Calculated properties

A neutral Hf antisite on the Ti site (HfTi) (site 1 of 3) in IrTi3Hf4Si8 (space group Pm, No. 6) (periodic cell with 32 atoms) was studied in r2SCAN+rVV10, where its near-Fermi-level density of states (DOS, window half-width ≈ 0.4 eV) equals 0.400 states/eV per atom.